Compound	Space group	System	Method	Remark	Result
rubidium lithium yttrium chloride (RbLi2YCl6)	R-3, rhombohedral	shear strain of +5.4% between the [0001] and [1-100] directions	TPSSh	-	theoretical E<sub>g</sub> (direct) 6.470 eV
Fr<sub>5</sub>CuO<sub>2</sub>Po	P4/mmm, No. 123	uniaxial [110] strain of +0.5%	LC-ωPBE	-	theoretical E<sub>g</sub> (direct) 6.050 eV
B<sub>3</sub>N<sub>2</sub>P	I-4m2, No. 119	at 3 gigapascals	SCAN	-	theoretical E<sub>g</sub> (direct) 1.984 eV
HfTaSi	P4/nmm, No. 129	-	PBEsol	-	average volume per atom 17.4 Å³/atom
Ni<sub>4</sub>ZnCuAl<sub>2</sub>	Cmmm, No. 65	-	PBEsol	without LO-TO splitting	highest optical phonon frequency at Γ 353 cm-1
Ga<sub>3</sub>AlPAs<sub>3</sub>	Pmm2, No. 25	-	PET-MAD-S 1.6 (machine-learned potential)	-	average volume per atom 22.2 Å³/atom
In5Al2Sb3As4	R3m	-	r²SCAN	-	ρ<sub>calc</sub> 5.172 g/cm3; average nearest-neighbour interatomic distance 2.635 Å; lattice constant a 4.372 Å; lattice parameter c 75.22 Å; mean distance between the aluminum site and the 4 closest atoms 2.625 Å
MnIrPtAl	F-43m	-	MACE-MPA-0 (machine-learned potential)	without LO-TO splitting	highest optical phonon frequency at Γ 267 cm-1
TaTi<sub>2</sub>InB	P4/mmm, No. 123	-	HSE06	-	C33 369.8 GPa; C44 73.24 GPa; Hill-averaged Poisson ratio 0.244; longitudinal sound speed in the polycrystalline material 5.907 km/s; polycrystalline shear wave velocity 3.435 km/s; Debye temperature Θ<sub>D</sub> from the average sound velocity 449.0 K
PtPd<sub>3</sub>Ge<sub>2</sub>Si<sub>2</sub>	Amm2, No. 38	lattice fixed to that of PtNi<sub>3</sub>Ge<sub>2</sub>Si<sub>2</sub>	BLYP	-	N(E) within ~0.2 eV of E<sub>F</sub> 0.190 states/eV per atom
Al<sub>6</sub>Si<sub>5</sub>	R-3c, No. 167	ε<sub>biax</sub> = -2.4% in the (0001) plane	HSE06	-	(0001) out-of-plane strain 1.298 %
LaRu<sub>2</sub>AsP	I4mm, No. 107	-	SevenNet-0 (machine-learned potential)	-	C44 5.03 GPa; Hill-averaged Poisson ratio 0.422; longitudinal sound speed in the polycrystalline material 4.041 km/s; polycrystalline shear wave velocity 1.487 km/s; Debye temperature Θ<sub>D</sub> from the average sound velocity 189.3 K